First-principles data

Ba2SbBr (R-3m) | HSE06 | calculated electronic band gap: 1.5 eV
VMnO3 (R-3) | PBE | volumetric mass density: 4.95 g/cc | energy above the lowest-energy combination of other phases: 28 meV/atom | atomization energy per atom: 5.71 eV atom⁻¹ | total density of states (TDOS) at EF: 0.48 per eV per atom
Cs2Ge2I3Br3 (R3m) | r²SCAN+rVV10 | average volume per atom: 39 Å3/atom
MnSrCs4Se4 (I222) | PBE | average volume per atom: 42 Å3/atom
fcc Fe (Fm-3m) | r2SCAN | net spin moment: 2.8 μB/atom; vs expt.: Fe (fcc, Fm-3m): saturation moment per atom 2.5 μB (film, metastable fcc, epitaxial, high-spin, lattice constant 3.65 A)
BiCuSr (P63/mmc), compare: mixture | PBE | volume per atom (PBE): 28.34 Å3/atom | energy of formation calculated with the PBE functional: -0.538 eV atom⁻¹
RaCaI4 (P2/c) | HSEsol | average volume per atom: 44 Å3/atom
Mo2Gd2O7 (I41/a) | r²SCAN+U | E_form: -2.9 eV atom⁻¹
Co2Ce2Li7 (Cmmm) | r2SCAN | volumetric mass density: 3.25 g/cc | energy above the lowest-energy combination of other phases: 83 meV/atom | atomization energy per atom: 2.57 eV atom⁻¹ | total density of states (TDOS) at EF: 0.71 per eV per atom
GaOCl (Pca21) | r2SCAN | ε∞ (r2SCAN): 2.85
V2SbP (Cmcm), double counting: fixed, kelvin: 600 | PBEsol+DMFT at 600 K with a fixed double counting | minimum of the magnetic-ion character at the VBM and at the CBM (DMFT, 0 if gapless or if the gap is set by a wide band): 0.0 %
CaAuP (P-6m2) | r2SCAN | E_form: -1.0 eV atom⁻¹
NaBiMnO4 (P4/nmm) | r²SCAN+U | average volume per atom: 12 Å3/atom
Sr2BaAs2 (Pnma) | r2SCAN | average volume per atom: 34 Å3/atom
BaGe6 (Cmcm) | r2SCAN | E_form: -0.2 eV atom⁻¹
KBe4SbO7 (F-43m) | r2SCAN | net spin moment: 0.0 μB/atom
SrZnOS (P63mc) | HSE06 | calculated min. direct gap: 3.82 eV
Ac2AgCd (Fm-3m) | isotropic Eliashberg theory in PBEsol | Tc (isotropic Migdal–Eliashberg): 1.8 K
MnK2OF4 (P4/mmm) | r²SCANh | E_form: -2.8 eV atom⁻¹
ScMn6Fe2Ge4 (Cmmm) | r2SCAN | average volume per atom: 15 Å3/atom
CoSeI (Pmmn) | PBEsol+DMFT at 600 K, paramagnetic | DMFT mass renormalization: 1.4 | DMFT Sommerfeld coefficient Cel/T per formula unit: 3.5 mJ/(mol K²) | maximum root-mean-square z component of the instantaneous local moment in DMFT: 1.36 μB | largest long-lived local moment along one axis in paramagnetic DMFT: 0.2 μB | PM-state E_gap (DMFT): 0.0 eV
hexagonal perovskite Ta4Ba5O15 | r²SCANh | net spin moment: 0.0 μB/atom
Li2CoSiO4 (P1) | r²SCAN+U | volumetric mass density: 3.35 g/cc | energy above the lowest-energy combination of other phases: 17 meV/atom
Lu3PbC (Pm-3m) | r2SCAN | net spin moment: 0.0 μB/atom
Fe4HoBaO7 (C2) | r²SCAN+U (remark: 4f moments left out) | maximum atomic magnetic moment μ_max: 3.54 μB | μ0M: 0.00 T | min(E_non-FM) − EFM: -47 meV per magnetic atom
OsMn2K3H9 (R-3m) | r²SCAN+rVV10 | net spin moment: 0.0 μB/atom
Na2SrP4O12 (P4/nbm) | r2SCAN | volumetric mass density: 3.08 g/cc | energy above the lowest-energy combination of other phases: -4 meV/atom | atomization energy per atom: 5.29 eV atom⁻¹
rruffite (Ca2Cu(AsO4)2·2H2O) | a test of r²SCAN's magnetic order (no splitting calculated) | average altermagnetic spin splitting (HSE06): 0.000 eV
Cr5Rb3O10 (Cm) | r²SCAN+rVV10 | average volume per atom: 13 Å3/atom
barium hexafluorotitanate (BaTiF6) (R-3m) | r²SCAN+rVV10 | volumetric mass density: 4.43 g/cc | energy above the lowest-energy combination of other phases: -99 meV/atom | atomization energy per atom: 5.57 eV atom⁻¹
CuAgK2O4 (Amm2) | r²SCAN+rVV10 | net spin moment: 0.0 μB/atom
MgCoGe (P4/nmm) | r2SCAN | E_form: -0.2 eV atom⁻¹